We ran HSE06 on Ti2Ta2GeSi (space group P4mm) and found that its density of states within about 0.4 eV of the Fermi energy is 0.435 states/eV per atom.